r²SCAN predicts that rhombohedral VFe5Si2 (R-3m) has a mean Bader basin volume (V) of 8.7 Å³, a mean Bader basin volume (Fe) of 10.9 Å³ and a mean Bader basin volume (Si) of 11.9 Å³.
r²SCAN predicts that orthorhombic CoPd5Cu6 (Immm) has a mean Bader basin volume (Co) of 11.6 Å³, a mean Bader basin volume (Pd) of 15.6 Å³ and a mean Bader basin volume (Cu) of 11.0 Å³.
r2SCAN+rVV10 gives orthorhombic K2TeSe2 (Cmc2_1) a mean Bader basin volume (K) of 21.6 Å³, a mean Bader basin volume (Te) of 36.0 Å³ and a mean Bader basin volume (Se) of 38.7 Å³.
r²SCAN gives RhF3 (R-3c) a mean Bader basin volume (Rh) of 11.7 Å³ and a mean Bader basin volume (F) of 11.7 Å³.
r²SCAN gives monoclinic YMgRhSi2 (C2/m) a mean Bader basin volume (Y) of 15.2 Å³, a mean Bader basin volume (Mg) of 7.1 Å³, a mean Bader basin volume (Rh) of 22.1 Å³ and a mean Bader basin volume (Si) of 23.8 Å³.
r²SCAN gives monoclinic Sr3Pd4Si2 (C2/m) a mean Bader basin volume (Sr) of 19.9 Å³, a mean Bader basin volume (Pd) of 24.6 Å³ and a mean Bader basin volume (Si) of 21.8 Å³.
r²SCAN predicts that tetragonal BaRu4Ge4 (I4/m) has a mean Bader basin volume (Ba) of 26.1 Å³, a mean Bader basin volume (Ru) of 17.8 Å³ and a mean Bader basin volume (Ge) of 17.1 Å³.
r²SCAN predicts that orthorhombic LiCrUSe4 (Imma) has a mean Bader basin volume (Li) of 4.2 Å³, a mean Bader basin volume (Cr) of 11.2 Å³, a mean Bader basin volume (U) of 20.7 Å³ and a mean Bader basin volume (Se) of 34.4 Å³.
r²SCAN predicts that hexagonal YAgPb (P-62m) has a mean Bader basin volume (Y) of 17.8 Å³, a mean Bader basin volume (Ag) of 23.6 Å³ and a mean Bader basin volume (Pb) of 32.5 Å³.
r²SCAN gives BaAlSn3 (Cmcm) a mean Bader basin volume (Ba) of 29.3 Å³, a mean Bader basin volume (Al) of 15.8 Å³ and a mean Bader basin volume (Sn) of 34.6 Å³.
r²SCAN predicts that trigonal Ba3Sr2In4 (P-3m1) has a mean Bader basin volume (Ba) of 32.7 Å³, a mean Bader basin volume (Sr) of 24.6 Å³ and a mean Bader basin volume (In) of 49.1 Å³.
r2SCAN+U predicts that monoclinic MnCrF5 (C2/c) has a mean Bader basin volume (Mn) of 10.0 Å³, a mean Bader basin volume (Cr) of 7.6 Å³ and a mean Bader basin volume (F) of 14.6 Å³.
r²SCAN predicts that hexagonal Ti4ZnGeN2 (P-6m2) has a mean Bader basin volume (Ti) of 9.7 Å³, a mean Bader basin volume (Zn) of 20.6 Å³, a mean Bader basin volume (Ge) of 20.6 Å³ and a mean Bader basin volume (N) of 11.4 Å³.
r²SCAN gives AgZn8Ga2 (C2/m) a mean Bader basin volume (Ag) of 18.9 Å³, a mean Bader basin volume (Zn) of 15.3 Å³ and a mean Bader basin volume (Ga) of 18.0 Å³.
r²SCAN predicts that hexagonal Sc2Fe6Ge3 (P-62m) has a mean Bader basin volume (Sc) of 11.4 Å³, a mean Bader basin volume (Fe) of 13.3 Å³ and a mean Bader basin volume (Ge) of 20.7 Å³.
r²SCAN predicts that ScPd6Bi (P4/mmm) has a mean Bader basin volume (Sc) of 9.9 Å³, a mean Bader basin volume (Pd) of 17.2 Å³ and a mean Bader basin volume (Bi) of 18.6 Å³.